| formula | system | method | enthalpy of formation [eV/atom] |
|---|---|---|---|
| Y₄C₄IBr₃ | two-dimensional structure | DFT-PBEsol | -1.2 |